Calculated properties

| Crystal | Space group | Method | Minimum iron–tellurium bond distance d_min [Å] | Minimum niobium–tellurium bond distance d_min [Å] | Minimum rubidium–tellurium bond distance d_min [Å] |
|---|---|---|---|---|---|
| RbFeNbTe3 | P21/m | r2SCAN+rVV10 | 2.63 | 2.74 | 3.54 |